First-principles data

DFT-PBE predicts that GaAlNAs (P3m1) (+1% biaxial strain in the (0001) plane) has an εzz (z normal to the (0001) plane) of -0.541 %.